Simulation summary

revTPSS predicts that Nb2MnIn (P4/mmm) (-0.5% biaxial strain in the (001) plane) has a density of states within about 0.2 eV of the Fermi level of 0.729 states/eV per atom and a mean Fermi velocity of 3.662 10⁵ m/s.

TM gives Mg4Sb2N (I4/mmm) (lattice parameters set to Mg4Bi2N values) a density of states within about 0.2 eV of the Fermi level of 0.418 states/eV per atom.

r2SCAN gives Lu2C (P-3m1) a density of states within about 0.2 eV of the Fermi level of 0.623 states/eV per atom, a mean Fermi velocity of 2.530 10⁵ m/s, a shear modulus (Hill average) of 28.93 GPa, a Young's modulus (Hill average) of 76.95 GPa, an elastic constant C11 of 176.2 GPa and an elastic constant C12 of 53.19 GPa.

rev-vdW-DF2 gives Mn2CoS2O4 (Cm) a density of states within about 0.2 eV of the Fermi level of 0.386 states/eV per atom and a largest spin moment on one atom of 2.762 μB.

r²SCAN+rVV10 gives Ta4Mn (I4/m) a density of states within about 0.2 eV of the Fermi level of 0.785 states/eV per atom.

HSE06 gives In5P2Sb3 (Immm) a density of states within about 0.2 eV of the Fermi level of 0.414 states/eV per atom.

PBEsol gives Mg6Pd2AlGa (Pmm2) (-1% uniaxial strain along [010]) a density of states within about 0.2 eV of the Fermi level of 0.368 states/eV per atom and a uniaxial stress, positive in tension of -0.726 GPa.

SOGGA predicts that Co4Si5 (I4/mmm) has a density of states within about 0.2 eV of the Fermi level of 0.436 states/eV per atom.

MS1 gives ordered PbGe0.4Sn0.6 (Imm2) (ε_biax = +2% in the (010) plane, all other strains zero) a density of states within about 0.2 eV of the Fermi level of 0.232 states/eV per atom.

MS0 predicts that V8Ir (I4/mmm) has a density of states within about 0.2 eV of the Fermi level of 1.121 states/eV per atom.

HSE06 gives ZnSn2Se3 (I4/mmm) a density of states within about 0.2 eV of the Fermi level of 0.059 states/eV per atom.

r2SCAN predicts that Y3Fe2Au (P4/mmm) (lattice parameters set to Y3Ru2Au values) has a density of states within about 0.2 eV of the Fermi level of 1.222 states/eV per atom, a spin polarisation near the Fermi level of -55.39 % and a largest spin moment on one atom of 2.426 μB.

r²SCAN+D3(BJ) predicts that YZnSn (P6_3/mmc) (under biaxial strain of +0.5% in the (0001) plane) has a density of states within about 0.2 eV of the Fermi level of 0.424 states/eV per atom, an energy relative to the unstrained cell of 0.495 meV/atom and a mean in-plane stress, positive in tension of 0.670 GPa.

mBEEF gives LaY2RhPd2Ge3 (Amm2) a density of states within about 0.2 eV of the Fermi level of 0.433 states/eV per atom.

SCAN gives inverse Heusler Ti2FeGa (F-43m) (+2.4% strain applied along the [111] axis) a density of states within about 0.2 eV of the Fermi level of 1.579 states/eV per atom and a mean Fermi velocity of 1.502 10⁵ m/s.

SG4 gives TiRhPtCu (Pmmm) a density of states within about 0.2 eV of the Fermi level of 0.215 states/eV per atom, a mean Fermi velocity of 4.012 10⁵ m/s, a shear modulus (Hill average) of 108.8 GPa, a Young's modulus (Hill average) of 282.2 GPa, a Poisson's ratio (Hill average) of 0.297 and a longitudinal speed of sound in a polycrystal of 5.489 km/s.

HSE06 gives UFe4Si4 (I4/m) (+1.2% biaxial strain in the (001) plane) (remark: not the ground state) a density of states within about 0.2 eV of the Fermi level of 0.226 states/eV per atom, a spin polarisation near the Fermi level of -16.18 % and a largest spin moment on one atom of 2.037 μB.

PBEsol predicts that TiVN2 (R-3m) has a density of states within about 0.2 eV of the Fermi level of 0.528 states/eV per atom and a mean Fermi velocity of 4.834 10⁵ m/s.

TPSS predicts that Ti2CrSi6 (C222) (lattice parameters set to V2CrSi6 values) has a density of states within about 0.2 eV of the Fermi level of 0.333 states/eV per atom.

PBEsol gives Y3GeC (Pm-3m) (on the lattice of Y3SnC) a density of states within about 0.2 eV of the Fermi level of 0.448 states/eV per atom.

r2SCAN predicts that TaMo7 (P4/mmm) (-0.8% strain applied along the [110] axis) (remark: doubtful) has a density of states within about 0.2 eV of the Fermi level of 0.481 states/eV per atom.

OFR2 predicts that Mo3Pt4Co (Cmm2) has a density of states within about 0.2 eV of the Fermi level of 0.878 states/eV per atom.

PBEsol gives RhPd4Zn5 (P4/mmm) (+3% strain applied along the [001] axis) a density of states within about 0.2 eV of the Fermi level of 0.347 states/eV per atom, an energy relative to the unstrained cell of 4.551 meV/atom and a uniaxial stress, positive in tension of 2.108 GPa.

MN12-SX predicts that Hf3Au (P4/mmm) has a density of states within about 0.2 eV of the Fermi level of 0.527 states/eV per atom and a mean Fermi velocity of 3.630 10⁵ m/s.